Simulation summary

Q: What does r2SCAN+rVV10 give for rhombohedral Hf2InS (R3m)?
A: The calculated band gap is 0.00 eV.

Q: What does PBEsol give for CdLu2SiO6 (R-3)?
A: The Hill-averaged shear modulus G_H is 55.41 GPa, the aggregate Young's modulus Y (VRH) is 147.3 GPa, the second-order elastic constant C11 is 293.1 GPa, the second-order elastic constant C12 is 151.1 GPa and the second-order elastic constant C13 is 64.33 GPa.